Fr2PdH6 [Fm-3m], neutral H self-interstitial, 36-atom cell
functional: DFT (r2SCAN)
remark: doubtful: two programs disagree under PBEsol
largest spin moment on one atom: 0.848 μB